[optB88-vdW//rev-vdW-DF2] CH3C(ads) on Ir(111), slab cell with a surface area of 1.03 nm²: mean formation energy per adsorbate (1.0 per nm², against CH4(g) and H2(g)) = 0.71 eV, mean formation energy per adsorbate (2.9 per nm², against CH4(g) and H2(g)) = 0.77 eV, mean formation energy per adsorbate (3.9 per nm², against CH4(g) and H2(g)) = 0.81 eV, mean formation energy per adsorbate (4.8 per nm², against CH4(g) and H2(g)) = 0.85 eV, mean formation energy per adsorbate (5.8 per nm², against CH4(g) and H2(g)) = 0.89 eV, mean formation energy per adsorbate (6.8 per nm², against CH4(g) and H2(g)) = 0.94 eV
[rev-vdW-DF2] Cl adatom overlayer on Pt(111), slab cell with a surface area of 1.29 nm²: mean formation energy per adsorbate (0.8 per nm², against Cl2(g)) = -1.49 eV, mean formation energy per adsorbate (3.1 per nm², against Cl2(g)) = -1.39 eV, mean formation energy per adsorbate (4.7 per nm², against Cl2(g)) = -1.35 eV, mean formation energy per adsorbate (6.2 per nm², against Cl2(g)) = -1.32 eV, mean formation energy per adsorbate (7.8 per nm², against Cl2(g)) = -1.24 eV, mean formation energy per adsorbate (9.3 per nm², against Cl2(g)) = -1.13 eV
[optB88-vdW//rev-vdW-DF2] F adatom overlayer on Mo(111), slab cell with a surface area of 1.2 nm²: mean formation energy per adsorbate (0.8 per nm², against F2(g)) = -4.25 eV, mean formation energy per adsorbate (2.5 per nm², against F2(g)) = -4.29 eV, mean formation energy per adsorbate (5.8 per nm², against F2(g)) = -4.32 eV, mean formation energy per adsorbate (8.3 per nm², against F2(g)) = -4.23 eV, mean formation energy per adsorbate (11.6 per nm², against F2(g)) = -3.96 eV, mean formation energy per adsorbate (14.1 per nm², against F2(g)) = -3.78 eV
[RPBE//rev-vdW-DF2] NH2 adsorbed on Al/Ir-terminated IrAl(110), slab cell with a surface area of 1.02 nm² (remark: not checked against measurements; the surface itself rearranges): mean formation energy per adsorbate (11.7 per nm², against NH3(g) and H2(g)) = 0.48 eV, mean formation energy per adsorbate (13.7 per nm², against NH3(g) and H2(g)) = 0.63 eV, mean formation energy per adsorbate (15.6 per nm², against NH3(g) and H2(g)) = 0.77 eV
[rev-vdW-DF2] an adlayer of NH2 on N-terminated ε-TaN(10-11), 1.12 nm² cell (remark: not checked against measurements; the surface itself rearranges): mean formation energy per adsorbate (11.6 per nm², against NH3(g) and H2(g)) = -0.80 eV
[rev-vdW-DF2] CH3COCHCOCH3 adsorbate layer on the rhodium (111) surface, 1.01 nm² cell, acac: acetylacetonate (remark: not checked against measurements): mean formation energy per adsorbate (1.0 per nm², against CH4(g), H2O(g) and H2(g)) = 4.12 eV, mean formation energy per adsorbate (2.0 per nm², against CH4(g), H2O(g) and H2(g)) = 4.03 eV, mean formation energy per adsorbate (3.0 per nm², against CH4(g), H2O(g) and H2(g)) = 4.37 eV, mean formation energy per adsorbate (4.0 per nm², against CH4(g), H2O(g) and H2(g)) = 4.81 eV, mean formation energy per adsorbate (5.0 per nm², against CH4(g), H2O(g) and H2(g)) = 5.17 eV
[rev-vdW-DF2] EtCp overlayer on the (10-11) face of ruthenium, slab cell with a surface area of 0.93 nm² (remark: not checked against measurements; a forced packing, past saturation): mean formation energy per adsorbate (4.3 per nm², against CH4(g) and H2(g)) = 5.86 eV
[r2SCAN+rVV10//rev-vdW-DF2] CN adsorbed on Si/Ti-terminated Ti5Si3(0001), slab cell with a surface area of 1.44 nm² (remark: not checked against measurements; the surface itself rearranges; at best metastable in rev-vdW-DF2; lies above a mixture of thinner and denser layers in rev-vdW-DF2; run without spin, with rev-vdW-DF2's change with spin added): mean formation energy per adsorbate (10.4 per nm², against CH4(g), NH3(g) and H2(g)) = 2.42 eV
[optB88-vdW//rev-vdW-DF2] NH2/C54-TiSi2(131) adlayer (Si/Ti-terminated substrate, axes a < b < c), slab cell with a surface area of 1.11 nm² (remark: not checked against measurements; lies above a mixture of thinner and denser layers in rev-vdW-DF2): mean formation energy per adsorbate (12.7 per nm², against NH3(g) and H2(g)) = -0.41 eV
[RPBE//rev-vdW-DF2] H adatom layer on the Si-terminated (112) face of tetragonal-phase MoSi2, slab cell with a surface area of 1.24 nm² (remark: not checked against measurements; the surface itself rearranges; at best metastable in rev-vdW-DF2; may be far too high, as forms that rebuild the surface were set aside): mean formation energy per adsorbate (23.4 per nm², against H2(g)) = 0.13 eV
[r2SCAN+rVV10//rev-vdW-DF2] adlayer of dmap on Al-terminated θ-CuAl2(001), 1.83 nm² cell, dmap: 1-dimethylamino-2-propoxide (remark: not checked against measurements; the surface itself rearranges; may be far too high, as forms that rebuild the surface were set aside): mean formation energy per adsorbate (4.4 per nm², against CH4(g), H2O(g), NH3(g) and H2(g)) = 3.66 eV
[optB88-vdW//rev-vdW-DF2] CH(ads) on W(110), slab cell with a surface area of 1.14 nm² (remark: at best metastable in rev-vdW-DF2; lies above a mixture of thinner and denser layers in rev-vdW-DF2): mean formation energy per adsorbate (11.4 per nm², against CH4(g) and H2(g)) = 0.68 eV